DFT results

NbCrGaC (P63mc)
functional: SevenNet-l3i5 (machine-learned potential)
remark: without LO-TO splitting
highest phonon wavenumber at q = 0 (without LO–TO splitting): 575 cm-1

monoclinic Hf₂NiGe₂ (C2/m)
functional: MACE-MPA-0 (machine-learned potential)
remark: without LO-TO splitting
highest phonon wavenumber at q = 0 (without LO–TO splitting): 282 cm-1